First-principles data

According to PBE, PtCuAl4 (Cmme) has a lattice parameter along the a axis of 5.220 Å, a b of 8.529 Å and a cell parameter along the c axis of 8.540 Å. According to SevenNet-l3i5+D3(BJ) (machine-learned potential), MgCdZn2O4 (P3m1) has a formation energy per atom of -1.62 eV per atom.